crystal & case & method & remark & base-10 logarithm of the uptake rate on Mo(110) relative to SiO$_2$ at 250 °C & base-10 logarithm of the uptake rate on Mo(110) relative to SiO$_2$ at 400 °C & base-10 logarithm of the uptake rate on Mo(110) relative to SiO$_2$ at 550 °C \\
\hline
pristine Mo(110) compared to a-SiO$_2$ with a surface OH density of 4.1 per nm² & initial uptake of MoOCl4 after the inhibitor 3-hexyne (100 Pa; a layer with a one-molecule gap in each cell wherever it stays), precursor at 10 Pa & transition-state theory on r²SCAN+rVV10 (no better than guessing on published processes) & this method missed its lab check on sticking probabilities; first steps on ideal surfaces, not a film's selectivity; one patch of a glass that a learned potential made; the slab has a lower form; this approach missed its lab check on selectivity; uptake on Mo(110) may be too high & 1.2 & 1.8 & 2.3 \\